SbTe (P-3m1, No. 164) | r²SCAN+rVV10 | single-axis rms displacement u_rms (Sb, 298 K) 0.124 Å | single-axis rms displacement u_rms (Te, 298 K) 0.107 Å